Nb3V2Te4 [#12] by GGA-PBEsol → bulk modulus 94 GPa